Formula  Space group  System  Method  Remark  Enthalpy of dissolution per solute atom at saturation [eV]  ΔV [Å³ per solute atom]
Ag4Sb2Sr  R-3m, No. 166  dilute-limit Cu incorporation  r2SCAN meta-GGA  it replaces Ag  0.22  -7.5
BSi2Ti6  P-62m, No. 189  dilute-limit Rh incorporation  r2SCAN meta-GGA  it replaces Si  1.05  1.8
β-Mn-type Al2CMo3  -  dilute-limit Au incorporation  r2SCAN meta-GGA  it replaces Al  -0.06  2.3
4H-BaRuO3  P63/mmc  dilute Pt solute  r2SCAN meta-GGA  it replaces Ru  0.61  3.0
CGdRu2Si  Cmcm, No. 63  dilute-limit Al incorporation  r2SCAN meta-GGA  it replaces Si  0.18  3.3
Chevrel-phase BaMo6S8  -  dilute-limit Zn incorporation  r2SCAN meta-GGA  it replaces Ba  1.25  -6.1
L10 NiPt  P4/mmm, No. 123  dilute-limit Al incorporation  r2SCAN meta-GGA  it replaces Ni  0.10  2.9
BGe2Mn6  P-62m, No. 189  dilute-limit Cu incorporation  r2SCAN meta-GGA  it replaces Mn  0.69  -1.5